First-principles data

formula	space group	theory	DOS(E$_F$) [per eV per atom]
Sc2RuAl3	P63/mmc	DFT-r2SCAN	0.63